Within r²SCAN+rVV10, LiInSn2Br6 (R3) is found to have a Li–Br nearest-neighbor distance of 2.76 Å, a Sn–Br nearest-neighbor distance of 2.77 Å and an In–Br nearest-neighbor distance of 3.14 Å.
Within r2SCAN, monoclinic NaLiAl4Si2O10(OH)2 (C2) is found to have a H–O nearest-neighbor distance of 0.96 Å, a Si–O nearest-neighbor distance of 1.62 Å, an Al–O nearest-neighbor distance of 1.74 Å, a Li–O nearest-neighbor distance of 2.07 Å and a Na–O nearest-neighbor distance of 2.44 Å.